Formula  Symmetry  Method  Result
K4RhSbCl12  P4/mmm  r2SCAN+rVV10 shifted to the HSE06 gap  absorption threshold for vertical transitions at α = 10 μm⁻¹ 3.40 eV
monoclinic BaCuCoF6  No. 5  r2SCAN+U shifted to the HSE06 gap  absorption threshold for vertical transitions at α = 10 μm⁻¹ 3.82 eV
Rb3La2PuO6  C2/m  r2SCAN shifted to the HSE06 gap  absorption threshold for vertical transitions at α = 10 μm⁻¹ 5.77 eV
monoclinic BaP2  No. 12  r2SCAN+rVV10 shifted to the HSE06 gap  absorption threshold for vertical transitions at α = 10 μm⁻¹ 1.22 eV; direct-transition absorption coefficient α(589 nm) 17 per μm
triclinic TiV15O24  No. 1  r2SCAN+U shifted to the HSE06 gap  absorption threshold for vertical transitions at α = 10 μm⁻¹ 1.76 eV
SbI3Cl8  P-1  r2SCAN+rVV10 shifted to the HSE06 gap  absorption threshold for vertical transitions at α = 10 μm⁻¹ 3.37 eV
triclinic KMnSn2Cl8  No. 2  r2SCAN+U+rVV10 shifted to the HSE06 gap  absorption threshold for vertical transitions at α = 10 μm⁻¹ 2.52 eV
triclinic Bi17W3O33  No. 1  r2SCAN+U shifted to the HSE06 gap  absorption threshold for vertical transitions at α = 10 μm⁻¹ 2.02 eV
CoH2Br2  C2/m  r2SCAN+U+rVV10 shifted to the HSE06 gap  absorption threshold for vertical transitions at α = 10 μm⁻¹ 4.63 eV
K3Y2US6  C2/m  r2SCAN+rVV10 shifted to the HSE06 gap  absorption threshold for vertical transitions at α = 10 μm⁻¹ 1.52 eV
RbK2RuO4  I-4  r2SCAN shifted to the HSE06 gap  absorption threshold for vertical transitions at α = 10 μm⁻¹ 2.74 eV
tetragonal YAsOSe2  No. 129  r2SCAN+rVV10 shifted to the HSE06 gap  absorption threshold for vertical transitions at α = 10 μm⁻¹ 0.64 eV; direct-transition absorption coefficient α(589 nm) 59 per μm
Cs2LiNp2S6  C2/m  r2SCAN+rVV10 shifted to the HSE06 gap  absorption threshold for vertical transitions at α = 10 μm⁻¹ 1.12 eV
tetragonal RbInSnCl4  No. 107  r2SCAN+rVV10 shifted to the HSE06 gap  absorption threshold for vertical transitions at α = 10 μm⁻¹ 2.74 eV
monoclinic Cs2CrCl5·4H2O  No. 15  r2SCAN+U shifted to the HSE06 gap  absorption threshold for vertical transitions at α = 10 μm⁻¹ 6.04 eV
Nb3I7Br  Cm  r2SCAN+rVV10 shifted to the HSE06 gap  absorption threshold for vertical transitions at α = 10 μm⁻¹ 1.12 eV